DFT results

With r2SCAN+U, we obtain for Cl8Li2MnNp in P2/m, monoclinic a minimum lithium–chlorine bond distance d_min of 2.43 Å, a minimum manganese–chlorine bond distance d_min of 2.46 Å and a minimum neptunium–chlorine bond distance d_min of 2.59 Å.
With DFT (r2SCAN), we obtain for Al4AuSr in Cmcm, orthorhombic a minimum gold–aluminum bond distance d_min of 2.51 Å, an Al–Al nearest-neighbor distance of 2.71 Å and a minimum strontium–aluminum bond distance d_min of 3.04 Å.
With r2SCAN+rVV10, we obtain for BaS2Zn in Pnma, orthorhombic a minimum zinc–sulfur bond distance d_min of 2.33 Å and a minimum barium–sulfur bond distance d_min of 3.15 Å.
Calculations on AgMg4Pd2 in R-3m, rhombohedral with DFT (r2SCAN) yield a minimum magnesium–palladium bond distance d_min of 2.67 Å and a minimum magnesium–silver bond distance d_min of 2.80 Å.